Relaxed structures from a DFT study of Ga on Si's site near the interface of amorphous SiO2 on amorphous InGaZnO4 (model 2)

They can include metastable forms and reference structures, such as a clean host or a free molecule. Learned potentials proposed many of the starting structures, and made any amorphous part.

A periodic cell (Ga41In40O300Si69Zn40, net moment 1 μB), relaxed in HSE06:
490
Lattice="11 11 0 -11 11 0 0 0 26.7144" pbc="T T T"
In -2.659 5.692 0.043
In -0.002 9.048 0.084
O -7.468 9.072 0.128
O 3.53 9.069 0.128
O 6.96 12.404 0.114
In -2.626 16.712 0.1
In 0.002 20.048 0.087
Zn 9.022 12.146 0.201
Zn -1.985 12.157 0.222
O -4.043 12.418 0.161
O -3.768 3.893 0.513
Zn -0.292 3.516 0.616
Zn -0.28 14.513 0.631
O -3.77 14.912 0.559
O -4.28 6.871 0.738
O 6.735 6.886 0.753
O -4.178 9.442 0.916
O 6.802 9.446 0.93
Zn -5.118 11.103 0.949
Zn 5.88 11.117 0.938
O -1.25 10.563 0.998
O 9.751 10.557 0.994
Ga -8.45 10.544 1.107
Ga 2.55 10.537 1.106
Zn 2.684 7.576 1.224
Zn 2.683 18.584 1.227
O -1.225 18.853 1.345
O -1.213 7.871 1.359
O -1.5 2.397 1.744
Zn 2.338 2.589 1.725
O 3.986 6.274 1.719
Zn 2.347 13.581 1.733
O 3.98 17.277 1.713
O 1.471 9.184 1.81
O -6.764 11.029 1.809
O 4.235 11.033 1.798
O -1.494 13.404 1.766
O 1.468 20.19 1.812
O 0.981 4.084 2.026
O 0.994 15.08 2.041
O -1.948 5.336 2.051
O -1.929 16.331 2.09
O -9.36 11.873 2.155
O 1.643 11.868 2.157
Zn -0.275 6.542 2.335
In -2.487 9.243 2.28
In 8.508 9.24 2.27
Zn -0.44 0.76 2.432
Zn -0.434 11.755 2.435
Zn -0.278 17.557 2.36
In -3.097 3.433 2.583
In -5.256 6.668 2.598
In 5.749 6.665 2.603
In -3.098 14.427 2.612
O 1.509 6.842 2.941
O 1.508 17.85 2.946
O -7.491 14.358 2.982
O 3.528 14.362 2.967
In 2.869 5.282 3.21
In 2.861 16.278 3.197
O -4.396 13.03 3.411
O 6.61 13.026 3.381
O 7.479 7.646 3.463
O -3.527 7.652 3.46
Ga -6.44 10.281 3.49
Ga 4.563 10.277 3.475
O 8.93 10.821 3.539
O -4.237 5.08 3.637
Ga 1.641 8.598 3.634
O -2.076 10.821 3.555
Ga 1.645 19.604 3.641
O -7.462 8.774 3.734
O 3.537 8.774 3.736
O -4.236 16.079 3.655
In 0.092 3.635 3.834
Ga -2.5 5.99 3.799
O -4.646 10.203 3.789
O 6.357 10.201 3.778
In 0.082 14.632 3.838
Ga -2.5 16.987 3.827
Zn -6.2 13.416 4.03
Zn 4.812 13.413 4.016
O 0.159 1.658 4.226
O 0.157 12.654 4.224
Zn -9.087 11.838 4.264
Zn 1.915 11.832 4.267
O -1.844 4.06 4.368
O 4.45 6.278 4.431
O -0.92 6.703 4.406
Ga -3.645 11.675 4.446
Ga 7.363 11.676 4.421
O -1.846 15.061 4.396
O 4.446 17.276 4.422
O -0.92 17.71 4.424
O -7.143 11.64 4.518
O 3.865 11.637 4.505
O 0.925 10.018 4.612
O 0.925 21.021 4.62
O 1.547 4.666 5.093
Zn -4.116 8.693 5.133
Zn 6.887 8.694 5.12
Zn -0.91 11.129 5.145
Zn 10.092 11.114 5.143
O 1.549 15.666 5.08
Ga -5.26 16.152 5.336
Ga 5.741 16.158 5.322
Ga -7.279 7.729 5.466
Ga 3.715 7.732 5.466
O 1.784 7.792 5.545
O 8.625 12.349 5.643
O -6.438 14.678 5.597
O 4.572 14.672 5.586
O 1.792 18.798 5.553
O -2.383 12.35 5.665
O -5.976 9.025 5.986
O 5.036 9.017 5.982
Ga 2.77 3.645 6.15
In 0.248 6.362 6.111
O -4.366 6.732 6.133
O 6.64 6.725 6.143
O 8.311 9.573 6.107
Ga 2.775 14.64 6.125
In 0.254 17.36 6.116
O -2.722 9.592 6.158
O 6.174 11.971 6.24
O -4.837 11.973 6.269
O -8.653 12.839 6.284
O 2.343 12.836 6.255
In -1.979 3.249 6.381
O -3.946 4.232 6.393
In -1.991 14.245 6.41
O -3.953 15.225 6.418
Ga 1.095 9.498 6.459
In -6.693 11.08 6.534
In 4.322 11.065 6.512
Ga 1.098 20.502 6.468
O -0.001 10.99 6.909
O -0.001 21.993 6.92
O 3.958 17.699 7.045
O -1.448 5.312 7.077
O 3.943 6.708 7.05
O -1.451 16.315 7.098
Ga -3.26 5.798 7.309
O -8.308 9.91 7.281
O 2.699 9.896 7.26
Zn -3.148 11.385 7.31
Zn 7.86 11.394 7.281
Zn -4.843 13.696 7.291
Zn 6.16 13.699 7.254
Ga -3.261 16.797 7.326
Ga 0.883 1.512 7.413
O -0.14 3.029 7.389
O -0.13 8.349 7.45
Ga 0.885 12.509 7.392
O -0.138 14.026 7.382
O -0.128 19.343 7.447
Zn 5.557 7.741 7.5
Zn -5.442 7.754 7.506
Ga -1.947 8.853 7.61
Ga -1.95 19.845 7.58
O 2.812 4.138 7.907
O 2.809 15.131 7.881
O 8.048 13.286 8.124
O 1.042 6.114 8.179
O -2.965 13.269 8.162
O 1.047 17.105 8.164
O -2.778 7.386 8.32
O -2.777 18.399 8.347
Ga 2.944 5.973 8.377
Ga 2.947 16.963 8.359
Zn -0.083 4.546 8.603
O -6.594 11.64 8.61
O 4.424 11.611 8.581
Zn -0.067 15.531 8.608
O 8.363 10.125 8.783
O -2.631 10.104 8.851
Zn -7.683 13.525 8.895
Zn 3.33 13.518 8.857
O -5.595 14.091 9.023
O 5.397 14.073 8.982
O -3.843 5.28 9.056
O 5.423 8.739 9.065
O -5.583 8.761 9.066
O -9.368 12.479 9.096
O 1.654 12.463 9.062
O -3.832 16.278 9.066
Ga 0.629 7.837 9.238
In -7.457 9.72 9.183
In 3.551 9.704 9.159
Ga 0.641 18.825 9.226
O 2.547 18.753 9.545
O 2.539 7.763 9.564
Ga -2.407 2.716 9.803
O 4.149 5.781 9.822
Ga -2.33 6.217 9.814
Ga -2.419 13.691 9.849
O 4.122 16.747 9.82
Ga -2.308 17.19 9.82
Ga -5.361 15.68 9.924
Ga 5.625 15.658 9.89
Zn 9.812 10.592 10.016
O 0.462 20.572 10.047
O -1.533 4.413 10.123
O 0.445 9.579 10.071
Zn -1.216 10.6 10.126
O -1.525 15.393 10.131
O -1.059 1.525 10.197
O -0.719 7.103 10.24
O -1.039 12.528 10.173
O -0.682 18.061 10.241
In -3.991 9.023 10.323
In 7.03 8.975 10.297
In 5.287 12.349 10.389
In -5.701 12.384 10.412
Ga 0.674 2.003 10.545
Ga 0.693 13.004 10.502
O 3.707 13.63 10.831
O 1.072 14.804 10.84
O 1.034 3.8 10.901
O -7.296 13.658 10.869
O 3.482 10.566 11.039
O -7.564 10.553 11.064
O 7.339 13.158 11.082
Ga 3.64 18.076 11.136
Ga 3.674 7.085 11.152
O -3.171 7.194 11.157
O -3.651 13.144 11.156
O -3.143 18.144 11.175
O 6.093 10.646 11.307
O -4.936 10.667 11.307
O 8.709 9.748 11.519
Ga 2.732 3.908 11.697
O -2.323 9.808 11.662
In -9.478 10.105 11.745
In 1.569 10.105 11.723
Ga 2.767 14.905 11.653
O 5.893 15.739 11.719
O -5.061 15.767 11.75
Zn -0.438 4.695 11.906
O -5.768 7.863 11.882
O 5.281 7.87 11.878
Zn -0.379 15.71 11.855
O 0.903 1.101 12.121
O 0.904 12.089 12.069
O 2.959 16.67 12.25
In -1.368 18.956 12.236
O 2.994 5.679 12.262
In -1.381 7.965 12.266
O 2.709 8.278 12.297
O 2.639 19.245 12.276
In 7.643 11.422 12.419
In -3.499 11.383 12.611
In -4.37 6.413 12.727
In 4.398 9.66 12.73
Zn -4.103 14.392 12.697
Zn 6.88 14.378 12.662
O -0.243 6.33 12.823
In -6.675 9.63 12.756
In -4.349 17.442 12.769
O -0.27 17.312 12.852
Zn 1.443 7.064 13.182
Zn 1.423 18.034 13.195
O 0.318 9.044 13.279
O 0.256 20.063 13.301
O 2.675 14.383 13.421
O 2.583 3.43 13.467
O -2.958 4.704 13.512
O 6.191 12.799 13.482
O -0.535 14.489 13.542
O -0.678 3.483 13.608
O -4.844 12.878 13.584
O -2.91 15.647 13.616
O -2.876 7.464 13.806
O -8.586 10.446 13.794
O 2.401 10.548 13.773
O 8.984 11.718 13.846
O -2.883 18.592 13.806
In 0.922 2.132 13.89
In 1.042 13.07 13.85
O -5.404 10.506 14.101
O -2.174 11.865 14.11
O 5.561 10.452 14.206
In 3.452 5.08 14.298
In 3.45 16.069 14.269
O -5.743 6.196 14.398
O 5.282 6.187 14.44
Si 1.119 9.87 14.455
Si -1.725 15.007 14.521
Si 1.105 20.835 14.483
Si -1.859 4.102 14.561
Si -5.47 11.983 14.806
Si 5.615 11.968 14.759
O 0.112 11.06 14.943
O -10.852 11.044 15.014
O 2.171 6.527 15.062
O -2.056 9.445 15.065
Si 9.507 10.979 15.146
O 2.155 17.481 15.088
O -6.977 12.499 15.156
O 4.177 12.541 15.244
Si -2.861 8.077 15.296
O 8.901 9.509 15.327
Si -1.497 10.938 15.278
O -2.356 13.687 15.322
Si -2.819 19.082 15.344
O -2.704 3.023 15.429
O -6.99 8.219 15.587
O 1.574 2.49 15.745
O -1.204 5.052 15.724
Si -5.717 7.222 15.684
O 4.062 8.203 15.669
O 1.474 8.949 15.725
O 1.658 13.445 15.71
O 1.413 19.885 15.745
Si 5.311 7.175 15.76
O -4.42 8.143 15.752
O -1.218 15.835 15.831
O 6.65 8.028 15.89
Si 2.529 7.779 16.042
O 6.606 12.132 16.043
Si 2.511 18.754 16.045
Si -7.896 13.387 16.122
Si 3.174 13.405 16.143
O 3.849 3.943 16.182
O -4.643 12.046 16.169
O 3.861 14.986 16.164
O -1.957 18.212 16.371
O -2.147 7.285 16.491
O 9.183 11.787 16.497
Si 7.982 12.857 16.49
O -1.782 11.388 16.761
Ga -3.078 12.63 16.791
O -5.912 6.219 16.94
O 5.051 6.155 16.987
Si -1.641 5.866 17.056
Si -1.613 16.814 17.073
Si -6.319 15.654 17.445
Si 4.641 15.748 17.425
O 2.477 7.495 17.611
O -7.864 12.893 17.645
O 2.562 18.514 17.624
O 3.174 12.941 17.674
O -5.009 14.81 17.76
O 5.903 14.888 17.849
O -2.805 5.096 17.875
O -2.88 16.247 17.891
O 7.969 13.441 17.993
O -0.485 6.183 18.138
O -2.789 13.604 18.241
O -0.458 17.101 18.166
O 0.743 0.745 18.415
O 0.772 11.765 18.418
Si -3.613 3.849 18.498
Si -3.58 14.938 18.546
O 3.765 4.699 18.747
O 3.637 15.848 18.656
Si -8.994 12.742 18.779
Si 2.039 12.746 18.799
O 1.385 3.16 19.239
Si 2.535 7.887 19.175
Si 2.569 18.912 19.191
O -1.114 9.75 19.27
O 1.431 14.161 19.28
O -1.123 20.746 19.266
O 2.957 9.418 19.439
O -8.017 9.446 19.453
Si -0.137 11.036 19.559
Si 10.861 11.021 19.575
Si -0.185 6.523 19.7
Si -0.147 17.516 19.709
O 1.117 18.513 19.742
O 1.109 7.476 19.785
O 3.632 7.008 19.937
O 2.92 12.039 19.962
O -8.114 12.07 19.963
O 3.63 18.045 20.023
O -3.642 3.886 20.105
O -3.75 15.106 20.131
Si 3.764 5.435 20.197
Si 3.797 16.457 20.156
O -1.07 1.108 20.352
O -1.33 7.41 20.439
O -1.064 12.113 20.354
O -1.305 18.4 20.437
O 0.042 5.098 20.454
Si -8.435 10.595 20.526
Si 2.56 10.569 20.518
O 0.146 16.13 20.51
Si 1.198 3.97 20.628
Si -1.702 8.978 20.61
O -10.03 10.491 20.643
O 0.965 10.501 20.635
Si -1.7 19.962 20.609
Si 1.278 14.975 20.667
O 5.259 16.258 20.73
O 2.552 4.769 21.011
O 5.121 5.31 20.995
O -3.292 9.048 20.968
O 7.712 9.023 20.971
O 2.668 15.729 21.039
Si -4.558 15.54 21.449
Si 6.496 15.459 21.354
O 0.948 2.852 21.766
O -1.172 9.963 21.844
O 9.828 9.959 21.835
Si -1.588 11.576 21.794
Si 9.401 11.569 21.792
O 1.003 13.861 21.799
O -3.207 11.53 21.905
O 7.782 11.519 21.883
O 3.209 10.422 21.96
O -7.778 10.478 21.966
O -3.64 5.48 22.219
Si -3.734 10.007 22.23
Si 7.261 9.995 22.221
O 5.877 14.258 22.234
O -5.324 9.879 22.314
O 5.672 9.865 22.307
O -5.058 14.248 22.279
O -3.679 16.549 22.311
O -0.965 1.497 22.944
O -0.947 12.507 22.94
Si -6.573 10.613 23.008
Si 4.417 10.595 22.994
Si 0.449 2.262 23.175
Si 0.465 13.264 23.189
O 4.86 12.107 23.322
O -1.379 4.995 23.394
O -2.182 7.4 23.37
O -6.107 12.11 23.372
O -1.394 15.994 23.429
O -2.142 18.417 23.41
Si -2.741 5.878 23.497
Si -5.663 13.63 23.621
Si 5.302 13.626 23.584
Si -2.732 16.91 23.556
O -3.145 9.721 23.722
O 7.858 9.732 23.712
O -9.616 12.23 24.022
O 1.387 12.226 24.038
O 0.461 3.485 24.211
O -7.018 14.369 24.177
O 3.954 14.359 24.163
O 0.459 14.484 24.229
O 0.941 6.007 24.288
O 0.939 17.005 24.294
Si -2.121 8.652 24.395
O -7.075 9.915 24.362
O 3.937 9.919 24.367
Si -2.111 19.686 24.41
Si -0.226 4.9 24.493
Si -0.227 15.898 24.513
O 6.449 13.789 24.727
O 3.216 7.369 24.788
O -4.529 13.805 24.775
O 3.22 18.364 24.792
O -3.473 5.614 24.879
O -0.691 9.156 24.866
O -3.448 16.659 24.949
O -0.684 20.205 24.873
Si 2.065 6.389 25.384
Si -6.986 8.664 25.366
Si 4.016 8.663 25.366
Si 2.067 17.387 25.388
O -5.409 8.311 25.472
O 5.59 8.3 25.477
Si 1.216 1.291 25.648
Si 3.476 3.539 25.7
Si 1.211 12.287 25.662
Si 3.468 14.531 25.693
O -2.828 8.145 25.794
O 8.175 8.204 25.809
O 2.786 4.982 25.893
O 2.785 15.977 25.894
O -0.787 4.909 26.034
O -0.77 15.911 26.06
O -0.204 1.844 26.184
O 2.379 2.398 26.236
O -0.207 12.842 26.2
O 2.377 13.392 26.245
O -9.443 10.842 26.265
O 1.545 10.833 26.27
Si 6.355 13.863 26.346
Si -4.643 13.88 26.392
O 1.321 7.155 26.593
Si -4.244 8.219 26.554
Si 6.755 8.228 26.56
O 4.76 14.165 26.642
O 1.324 18.159 26.594
O -6.244 14.178 26.668

A periodic cell (Ga41In40O300Si69Zn40, charge -1), relaxed in HSE06:
490
Lattice="11 11 0 -11 11 0 0 0 26.7144" pbc="T T T"
In -2.66 5.694 0.05
In -0.006 9.048 0.087
O -7.473 9.075 0.125
O 3.521 9.077 0.125
O 6.95 12.41 0.119
In -2.628 16.72 0.112
In -0.002 20.05 0.09
Zn 9.017 12.146 0.203
Zn -1.987 12.159 0.221
O -4.045 12.422 0.156
O -3.777 3.899 0.518
Zn -0.297 3.515 0.622
Zn -0.287 14.517 0.636
O -3.773 14.917 0.562
O -4.28 6.876 0.737
O 6.735 6.898 0.758
O -4.182 9.446 0.911
O 6.795 9.455 0.94
O -1.254 10.563 0.995
O 9.748 10.557 0.997
Zn -5.118 11.111 0.956
Zn 5.876 11.128 0.958
Ga -8.454 10.546 1.109
Ga 2.541 10.543 1.11
Zn 2.683 7.582 1.228
Zn 2.68 18.585 1.228
O -1.232 18.852 1.345
O -1.221 7.87 1.359
O -1.511 2.395 1.741
Zn 2.333 2.589 1.73
O 3.986 6.279 1.716
Zn 2.338 13.581 1.742
O 3.976 17.276 1.71
O 1.465 9.187 1.812
O -6.766 11.03 1.808
O 4.226 11.036 1.807
O -1.501 13.404 1.764
O 1.464 20.192 1.811
O 0.974 4.08 2.031
O 0.986 15.08 2.047
O -1.95 5.333 2.053
O -1.932 16.332 2.096
O -9.361 11.873 2.159
O 1.634 11.869 2.162
Zn -0.279 6.545 2.34
In -2.493 9.246 2.281
In 8.502 9.24 2.276
Zn -0.445 0.76 2.437
Zn -0.444 11.758 2.443
Zn -0.284 17.56 2.371
In -3.104 3.43 2.589
In -5.26 6.664 2.597
In 5.747 6.668 2.608
In -3.101 14.428 2.618
O 1.508 6.844 2.936
O 1.507 17.851 2.941
O -7.483 14.364 2.966
O 3.533 14.367 2.957
In 2.869 5.283 3.209
In 2.859 16.278 3.202
O -4.4 13.027 3.41
O 6.602 13.022 3.384
O -3.529 7.647 3.454
O 7.479 7.647 3.468
Ga -6.441 10.281 3.491
Ga 4.556 10.28 3.485
O -2.078 10.829 3.549
O 8.923 10.822 3.541
O -4.241 5.077 3.638
Ga 1.639 8.598 3.639
Ga 1.642 19.604 3.642
O -7.465 8.775 3.729
O 3.534 8.775 3.734
O -4.239 16.079 3.655
In 0.089 3.637 3.844
Ga -2.504 5.985 3.802
O -4.644 10.204 3.779
O 6.351 10.202 3.783
In 0.081 14.635 3.85
Ga -2.504 16.984 3.837
Zn -6.204 13.418 4.028
Zn 4.803 13.414 4.022
O 0.148 1.656 4.22
O 0.151 12.656 4.228
Zn -9.091 11.842 4.281
Zn 1.907 11.835 4.284
O -1.851 4.057 4.37
O 4.45 6.281 4.425
O -0.918 6.694 4.403
Ga 7.353 11.676 4.433
O -1.85 15.06 4.4
O 4.446 17.278 4.417
O -0.92 17.706 4.427
O -7.14 11.639 4.522
O 3.858 11.639 4.515
Ga -3.649 11.677 4.455
O 0.919 10.017 4.615
O 0.922 21.022 4.618
O 1.548 4.668 5.085
Zn -4.114 8.689 5.125
Zn 6.885 8.692 5.129
Zn 10.083 11.109 5.146
O 1.549 15.666 5.082
Zn -0.917 11.116 5.151
Ga -5.266 16.152 5.34
Ga 5.734 16.153 5.327
Ga -7.284 7.729 5.462
Ga 3.716 7.731 5.469
O 1.787 7.792 5.541
O 1.788 18.795 5.546
O 8.621 12.349 5.647
O -6.447 14.68 5.586
O 4.557 14.676 5.582
O -2.376 12.352 5.666
O -5.97 9.02 5.974
O 5.034 9.017 5.984
In 0.244 6.363 6.117
O -4.365 6.724 6.131
O 6.64 6.722 6.138
O -2.692 9.572 6.115
O 8.315 9.572 6.109
Ga 2.768 14.643 6.14
In 0.245 17.36 6.133
Ga 2.766 3.648 6.151
O 6.172 11.97 6.25
O -4.823 11.966 6.261
O -8.67 12.844 6.263
O 2.336 12.839 6.266
In -1.988 3.25 6.389
O -3.959 4.222 6.4
In -1.982 14.25 6.421
O -3.959 15.221 6.416
Ga 1.093 9.5 6.464
In -6.678 11.07 6.536
In 4.319 11.069 6.526
Ga 1.097 20.501 6.467
O 0.004 10.994 6.915
O -0.001 21.992 6.915
O 3.953 6.691 7.038
O 3.954 17.693 7.033
O -1.458 5.313 7.077
O -1.458 16.314 7.099
Ga -3.268 5.792 7.317
O -8.302 9.901 7.271
O 2.698 9.892 7.259
Zn -3.129 11.392 7.313
Zn 7.862 11.389 7.292
Zn -4.83 13.689 7.3
Zn 6.163 13.691 7.285
Ga -3.267 16.792 7.33
Ga 0.878 1.515 7.408
O -0.141 3.034 7.377
O -0.131 8.34 7.436
Ga 0.883 12.513 7.415
O -0.128 14.037 7.393
O -0.13 19.34 7.439
Zn -5.446 7.742 7.499
Zn 5.557 7.736 7.506
Ga -1.953 8.841 7.591
Ga -1.955 19.838 7.587
O 2.813 4.136 7.907
O 2.814 15.139 7.894
O 8.049 13.28 8.13
O 1.041 6.1 8.159
O -2.953 13.277 8.158
O 1.044 17.099 8.168
O -2.79 7.388 8.331
O -2.793 18.395 8.339
Ga 2.948 5.978 8.376
Ga 2.95 16.976 8.367
Zn -0.074 4.537 8.612
O -6.587 11.637 8.601
O 4.411 11.613 8.59
Zn -0.057 15.524 8.654
O -2.625 10.113 8.801
O 8.364 10.119 8.788
Zn -7.674 13.517 8.887
Zn 3.322 13.534 8.885
O -5.579 8.755 9.05
O -5.597 14.086 9.018
O 5.394 14.066 9.008
O -3.832 5.259 9.057
O 5.42 8.738 9.065
O -9.365 12.48 9.083
O 1.649 12.477 9.086
O -3.834 16.274 9.071
Ga 0.639 7.832 9.228
In -7.452 9.717 9.178
In 3.544 9.696 9.167
Ga 0.642 18.827 9.229
O 2.545 7.741 9.521
O 2.55 18.743 9.533
Ga -2.406 2.701 9.814
O 4.164 5.774 9.813
Ga -2.318 6.194 9.817
O 4.154 16.767 9.804
Ga -2.311 17.188 9.823
Ga -2.415 13.687 9.855
Ga -5.352 15.661 9.944
Ga 5.634 15.655 9.914
O 0.473 9.582 10.045
Zn 9.809 10.58 10.033
O 0.475 20.578 10.039
O -1.523 4.395 10.125
Zn -1.21 10.579 10.093
O -1.53 15.39 10.138
O -1.047 1.515 10.182
O -0.705 7.087 10.222
O -1.04 12.511 10.178
O -0.702 18.087 10.22
In -3.982 8.982 10.308
In 7.017 8.966 10.318
In 5.258 12.341 10.418
In -5.691 12.389 10.426
Ga 0.683 1.994 10.542
Ga 0.684 12.991 10.541
O 1.04 3.793 10.897
O -7.308 13.637 10.857
O 3.699 13.653 10.858
O 1.024 14.799 10.876
O 3.488 10.562 11.043
O -7.565 10.553 11.052
O -3.659 13.15 11.137
O 7.345 13.156 11.096
Ga 3.665 18.061 11.137
O -3.156 7.142 11.168
Ga 3.704 7.061 11.151
O -3.144 18.148 11.174
O -4.929 10.647 11.27
O 6.09 10.645 11.304
O 8.706 9.748 11.531
O -2.323 9.735 11.561
Ga 2.741 3.894 11.694
In -9.472 10.101 11.745
In 1.567 10.11 11.723
Ga 2.71 14.882 11.699
O 5.917 15.75 11.736
O -5.086 15.732 11.766
Zn -0.432 4.672 11.916
O -5.743 7.857 11.865
O 5.295 7.859 11.891
Zn -0.47 15.656 11.946
O 0.907 1.099 12.119
O 0.945 12.101 12.112
O 2.697 8.244 12.24
O 2.984 16.656 12.249
In -1.37 18.949 12.249
O 3.006 5.662 12.259
In -1.37 7.954 12.257
O 2.66 19.239 12.263
In 7.623 11.411 12.439
In -3.487 11.357 12.561
In -6.661 9.625 12.73
Zn 6.907 14.39 12.669
O -0.241 6.314 12.819
In -4.344 6.425 12.758
In 4.378 9.629 12.753
Zn -4.062 14.381 12.753
O -0.238 17.322 12.813
In -4.305 17.402 12.777
Zn 1.456 7.034 13.159
Zn 1.443 18.027 13.182
O 0.328 9.031 13.262
O 0.263 20.065 13.297
O -2.841 15.793 13.42
O 2.594 3.418 13.462
O -2.937 4.72 13.54
O -4.884 12.833 13.504
O 6.189 12.824 13.488
O 2.588 14.403 13.467
O -0.675 3.461 13.619
O -0.649 14.472 13.62
O -2.862 7.544 13.821
O -8.585 10.446 13.785
O 2.474 10.435 13.768
O 8.977 11.736 13.848
O -2.862 18.61 13.829
In 0.946 2.121 13.899
O -2.051 11.666 13.884
In 0.91 13.096 13.921
O -5.414 10.469 14.085
O 5.591 10.465 14.176
In 3.484 5.061 14.29
In 3.453 16.072 14.275
O -5.74 6.22 14.404
O 5.294 6.19 14.429
Si 1.15 9.835 14.444
Si 1.109 20.839 14.478
Si -1.842 4.093 14.581
Si -1.857 15.099 14.567
Si -5.451 11.956 14.775
Si 5.617 11.972 14.751
O 0.19 11.062 14.908
O -10.845 11.058 15
O 2.181 6.494 15.057
Si 9.514 10.995 15.142
O 2.167 17.497 15.084
Si -1.461 10.959 15.184
O -6.956 12.483 15.155
O 4.175 12.534 15.238
Si -2.844 8.097 15.342
O -1.959 9.421 15.282
O 8.912 9.53 15.334
O -2.827 14.089 15.303
Si -2.832 19.113 15.363
O -2.713 3.037 15.456
O -6.987 8.236 15.605
O 4.045 8.201 15.636
O 1.609 2.493 15.749
O -1.156 5.017 15.746
Si -5.708 7.247 15.692
Si 5.309 7.19 15.737
O 1.45 8.905 15.722
O 1.658 13.445 15.747
O -1.159 16.014 15.748
O 1.414 19.898 15.747
O -4.417 8.173 15.763
O 6.617 8.089 15.852
Si 2.525 7.753 16.033
O 6.609 12.121 16.038
Si 2.513 18.766 16.047
O -4.587 11.996 16.104
Si -7.858 13.383 16.12
Si 3.18 13.406 16.141
O 3.898 3.936 16.172
O 3.887 14.985 16.157
O -2.219 7.195 16.51
O 9.2 11.804 16.494
Si 7.978 12.849 16.496
O -2.046 18.276 16.472
O -1.677 11.667 16.57
Ga -3.057 12.827 16.601
O -5.9 6.23 16.941
O 5.072 6.174 16.97
Si -1.617 5.825 17.074
Si -1.601 16.848 17.065
Si -6.307 15.679 17.446
Si 4.661 15.755 17.418
O 2.507 7.49 17.609
O 2.554 18.523 17.627
O -7.841 12.906 17.652
O 3.209 12.954 17.679
O 5.93 14.907 17.848
O -2.725 5.023 17.934
O -5.022 14.86 17.866
O -2.808 16.181 17.896
O 7.941 13.389 18.016
O -0.451 6.2 18.13
O -0.436 17.153 18.156
O -2.864 13.517 18.254
O -10.239 11.755 18.414
O 0.793 11.78 18.404
Si -3.601 3.812 18.521
Si -3.542 14.898 18.569
O 3.655 15.85 18.649
O 3.699 4.758 18.694
Si -8.976 12.754 18.777
Si 2.058 12.76 18.788
O 1.391 3.165 19.244
Si 2.56 7.897 19.169
O -1.116 9.779 19.246
Si 2.577 18.923 19.191
O 1.447 14.172 19.275
O -1.112 20.762 19.266
O 2.983 9.431 19.424
O -8.007 9.457 19.454
Si -0.128 11.056 19.536
Si 10.875 11.035 19.573
Si -0.161 6.544 19.691
Si -0.136 17.536 19.702
O 1.128 7.501 19.778
O 1.133 18.528 19.766
O 3.645 7.026 19.959
O -8.104 12.083 19.968
O 2.927 12.051 19.962
O 3.649 18.054 20.011
O -3.651 3.845 20.128
Si 3.809 16.466 20.145
Si 3.773 5.442 20.165
O -3.647 15.097 20.169
O -1.057 1.124 20.349
O -1.037 12.134 20.347
O -1.313 7.433 20.42
O -1.292 18.417 20.442
O 0.07 5.122 20.455
Si -8.424 10.606 20.525
Si 2.568 10.576 20.502
O 0.154 16.144 20.498
Si 1.218 3.985 20.628
Si -1.694 8.999 20.585
O -10.02 10.505 20.646
O 0.973 10.496 20.607
Si -1.691 19.977 20.607
Si 1.286 14.991 20.657
O 5.27 16.265 20.725
O 5.162 5.276 20.895
O 2.582 4.768 21.009
O 7.72 9.041 20.968
O -3.282 9.059 20.955
O 2.677 15.746 21.03
Si 6.49 15.45 21.36
Si -4.529 15.536 21.43
O 0.957 2.874 21.773
O -1.162 9.977 21.824
O 9.833 9.976 21.834
Si -1.576 11.591 21.777
Si 9.408 11.585 21.786
O 1.013 13.882 21.799
O 3.209 10.425 21.95
O -3.194 11.542 21.896
O 7.788 11.536 21.876
O -7.767 10.484 21.966
O -3.639 5.467 22.226
Si -3.72 10.019 22.217
Si 7.266 10.014 22.215
O 5.852 14.263 22.244
O -5.311 9.892 22.312
O 5.677 9.882 22.302
O -5.059 14.263 22.277
O -3.715 16.572 22.331
O -0.961 1.514 22.94
O -0.939 12.516 22.932
Si -6.561 10.622 23.006
Si 4.412 10.598 22.987
Si 0.455 2.274 23.175
Si 0.468 13.28 23.183
O 4.847 12.109 23.332
O -1.377 4.993 23.4
O -2.185 7.396 23.369
O -6.1 12.12 23.372
O -1.414 16.008 23.435
O -2.157 18.431 23.415
Si -2.74 5.874 23.5
Si -5.66 13.643 23.616
Si 5.285 13.628 23.593
Si -2.752 16.926 23.564
O -3.13 9.727 23.709
O 7.861 9.755 23.71
O -9.617 12.235 24.021
O 1.39 12.244 24.039
O 0.467 3.49 24.22
O -7.018 14.375 24.177
O 3.939 14.362 24.171
O 0.446 14.496 24.226
O 0.939 6.011 24.292
O 0.926 17.015 24.294
Si -2.119 8.652 24.389
O -7.063 9.922 24.361
O 3.93 9.912 24.355
Si -2.117 19.703 24.411
Si -0.225 4.902 24.5
Si -0.241 15.908 24.513
O 6.436 13.793 24.733
O 3.217 7.368 24.792
O -4.527 13.82 24.774
O 3.209 18.375 24.785
O -3.471 5.614 24.885
O -0.687 9.146 24.864
O -0.686 20.213 24.874
O -3.456 16.682 24.965
Si 2.064 6.391 25.389
Si -6.989 8.67 25.363
Si 4.011 8.667 25.367
Si 2.056 17.397 25.384
O -5.415 8.305 25.471
O 5.586 8.31 25.483
Si 1.214 1.294 25.648
Si 3.475 3.54 25.7
Si 1.205 12.297 25.662
Si 3.457 14.541 25.701
O -2.834 8.153 25.788
O 8.168 8.233 25.813
O 2.783 4.983 25.895
O 2.776 15.989 25.893
O -0.788 4.911 26.039
O -0.776 15.917 26.063
O -0.207 1.845 26.185
O 2.378 2.399 26.235
O -0.215 12.85 26.197
O -9.445 10.845 26.265
O 1.542 10.844 26.27
O 2.365 13.404 26.253
Si -4.644 13.886 26.391
Si 6.346 13.869 26.352
O 1.32 7.157 26.596
Si -4.248 8.222 26.551
Si 6.751 8.241 26.566
O 4.75 14.175 26.648
O 1.318 18.168 26.591
O -6.245 14.18 26.666
